Computed values

## W3TeS5 [P321]
DD-RSH-CAM with spin-orbit coupling results
computed band gap: 1.02 eV

## orthorhombic AgCuVO4 [Pnma]
r2SCAN results
computed band gap: 1.12 eV

## HgZnSn2P4 [I-42m]
HSE06 results
computed band gap: 0.77 eV

## tetragonal Sn3GeS8 [P-4]
HSE06 results
computed band gap: 2.96 eV

## monoclinic K4Cu3NiS5 [Pm]
HSE06 results
computed band gap: 0.00 eV

## rhombohedral cesium germanium bromide
G0W0 with spin-orbit coupling results
computed band gap: 1.94 eV

## tetragonal Mg24HgZn7O32 [P-42m]
r2SCAN results
computed band gap: 1.73 eV

## triclinic ScS2 [P-1]
HSE06 results
computed band gap: 2.47 eV

## tetragonal Co8Mn7CrS16 [P-4]
HSE06 results
computed band gap: 1.71 eV

## triclinic Mg7Be15In2Te24 [P1], spin-unpolarized
HSEsol results
computed band gap: 0.97 eV

## monoclinic KNaAl2Te2Se2 [C2/c]
HSE06 results
computed band gap: 2.89 eV

## triclinic LiMgCd2ZnAlS6 [P1]
HSE06 results
computed band gap: 3.39 eV